{"formula": "m-HfO2", "case": "Ru at an interstitial site, charge +3, spin 1/2, about Ci symmetry, nucleus: Ru with 6 O at 1.98 to 2.18 Å and 2 Hf at 2.58 Å, part of the defect and with the most spin", "xc": "HSE06 hybrid DFT", "remark": "transition-metal guests' couplings missed their lab check; the orbital term is left out, and may be large", "principal value of A(¹⁰¹Ru) closest to zero [MHz]": 43.7, "principal component of the ruthenium-101 hyperfine interaction with the second-largest magnitude [MHz]": 51.2, "principal component of the ruthenium-101 hyperfine interaction with the greatest magnitude [MHz]": 154, "core-polarization part of the isotropic ¹⁰¹Ru hyperfine coupling [MHz]": 21.5}
{"formula": "c-Si", "case": "Ru at an interstitial site, charge 0, spin 1, about Td symmetry, nucleus: Ru with 10 Si at 2.43 to 2.74 Å, part of the defect and with the most spin", "xc": "HSE06 hybrid DFT", "remark": "transition-metal guests' couplings missed their lab check; the orbital term is left out, and may be large", "principal value of A(¹⁰¹Ru) closest to zero [MHz]": 53.7, "principal component of the ruthenium-101 hyperfine interaction with the second-largest magnitude [MHz]": 53.7, "principal component of the ruthenium-101 hyperfine interaction with the greatest magnitude [MHz]": 53.7, "core-polarization part of the isotropic ¹⁰¹Ru hyperfine coupling [MHz]": 14.3}